Computed values

Within GGA-PBEsol, the band of the bend of OH bonded to Mo and Si (one mode per cell) at the reacting site before the step O-H* + O-MoOCl3* → (O)2MoOCl2* + HCl (earlier: MoOCl4 binds at O-H and loses Cl as HCl) on amorphous SiO2 with 4.1 OH per nm² (1.5 nm² cell) (remark: such values missed their lab check in r2SCAN+rVV10; one small patch, and a learned potential made the glass) is found to have a harmonic wavenumber of 1185 cm-1. The band of the Hf-O stretch of O bonded to Hf and Mo (mixed with the antisymmetric Hf-O stretch of OH bonded to two Hf; one mode per cell) at the reacting site after the step O-H* + MoO2Cl2 → O-MoO2Cl* + HCl on HfO2(001) (monoclinic, hydroxylated, 7.6 bridging OH/nm²) (1.1 nm² cell) was studied in rev-vdW-DF2 (remark: such values missed their lab check in r2SCAN+rVV10; the product may have lower forms; less sure, as it couples to atoms that were held), where its harmonic wavenumber equals 406 cm-1.